First-principles data

According to r²SCAN+rVV10, InScTe₃ (Cmc2₁) (orbitals: In Sc Te) has a proportion of tellurium p states at the top of the valence band of a free-standing single layer of 97 %, an In s-orbital character of the CBM in the freestanding monolayer of 24 %, an In p contribution to the monolayer conduction band minimum of 5 %, a Sc s-orbital character of the CBM in the freestanding monolayer of 0.00 %, a Sc d character at the conduction band minimum of the free-standing monolayer of 49 % and a Te s-orbital character of the CBM in the freestanding monolayer of 4 %.